{"compound": "NSn₂Ti₆", "space_group": "P3̄m1, #164", "method": "r2SCAN", "density of states at the Fermi level [per eV per atom]": 0.66}
{"compound": "AgAuSn", "space_group": "R3̄m, #166", "method": "r2SCAN", "density of states at the Fermi level [per eV per atom]": 0.28}
{"compound": "CeSi", "space_group": "Pnma, #62", "method": "r2SCAN", "density of states at the Fermi level [per eV per atom]": 1.15}
{"compound": "Ba₂IrPtSr₆", "space_group": "Fm3̄m, #225", "method": "r2SCAN", "density of states at the Fermi level [per eV per atom]": 0.84}
{"compound": "Sr4Ca4Co5Fe3O24", "space_group": "P1", "method": "r2SCAN+U", "density of states at the Fermi level [per eV per atom]": 0.10}
{"compound": "AlNNiSc", "space_group": "P4/nmm, #129", "method": "r2SCAN", "density of states at the Fermi level [per eV per atom]": 0.35}
{"compound": "CeCs₃Pa₃Se₈", "space_group": "R3̄m, #166", "method": "r2SCAN+rVV10", "density of states at the Fermi level [per eV per atom]": 0.51}
{"compound": "CoFNa₂Te₂", "space_group": "P3̄m1, #164", "method": "r2SCAN", "density of states at the Fermi level [per eV per atom]": 0.15}
{"compound": "Ag₂CaSr", "space_group": "Amm2, #38", "method": "r2SCAN", "density of states at the Fermi level [per eV per atom]": 0.62}
{"compound": "Mg₂Sc", "space_group": "Cmcm, #63", "method": "r2SCAN", "density of states at the Fermi level [per eV per atom]": 0.82}
{"compound": "CaMg₂Si₂Sr", "space_group": "P3̄m1, #164", "method": "r2SCAN", "density of states at the Fermi level [per eV per atom]": 0.090}
{"compound": "CuTeY₄", "space_group": "Pnma, #62", "method": "r2SCAN", "density of states at the Fermi level [per eV per atom]": 0.72}
{"compound": "BaAg3", "space_group": "Pnma", "method": "r2SCAN", "density of states at the Fermi level [per eV per atom]": 0.34}
{"compound": "URhGa5", "space_group": "P4/mmm", "method": "r2SCAN", "density of states at the Fermi level [per eV per atom]": 0.38}
{"compound": "MgNi₄Sr", "space_group": "F4̄3m, #216", "method": "r2SCAN", "density of states at the Fermi level [per eV per atom]": 0.70}
{"compound": "AgAlAu₂Sr", "space_group": "I4̄m2, #119", "method": "r2SCAN", "density of states at the Fermi level [per eV per atom]": 0.32}